Computed values

Compound  Space group  Functional  Nearest neighbours (B–B) [Å]  Nearest neighbours (Ir–B) [Å]  Nearest neighbours (Cr–B) [Å]
Cr2IrB2  Cmcm  r²SCAN  1.77  2.12  2.18